Q: What does r2SCAN give for NbCo₂ (space group Cmcm)?
A: The magnetic moment is 1.3 μB per atom.

Q: What does LAK give for CsRbMgCrH6 (space group P3m1)?
A: The magnetic moment is 0.2 μB per atom.

Q: What does HISS give for Co₅Cu(11-20) (space group P-6m2) (4.9 Å film) (remark: doubtful: the run may have ended in a false, metastable or unconverged electronic or spin state)?
A: The magnetic moment is 1.6 μB per atom.

Q: What does PBEsol give for CoPt₄Ni(101) (space group P4/mmm) (10.5 Å film)?
A: The magnetic moment is 0.7 μB per atom.

Task: estimate the r2SCAN result for V₄MoPt₅(101) (space group P4/mmm) (10.6 Å film) (remark: doubtful: the cell isn't fully relaxed).
Answer: magnetic moment 0.4 μB per atom

Task: estimate the optB86b-vdW+SOC result for U₂AsN₂ (space group P-3m1).
Answer: magnetic moment 0.4 μB per atom

Q: What does PBEsol give for Heusler ErPd₂Sn(110) (7.1 Å film)?
A: The magnetic moment is 0.6 μB per atom.

Task: estimate the LDA result for nickel(111) (12.0 Å film).
Answer: magnetic moment 0.6 μB per atom

Q: What does rSCAN give for Sr₂AgPdNi₈ (space group P-6m2) (remark: doubtful)?
A: The magnetic moment is 0.4 μB per atom.

Q: What does r2SCAN+rVV10 give for Ca₂Fe₂P₂CN (space group Imma)?
A: The magnetic moment is 0.4 μB per atom.

Task: estimate the PBEsol result for Co₃Pt(100) (space group I4/mmm) (9.0 Å film).
Answer: magnetic moment 1.4 μB per atom

Q: What does r2SCAN give for the (11-20) surface of V2SnO6 (space group P-31m) (7.3 Å film)?
A: The magnetic moment is 0.0 μB per atom.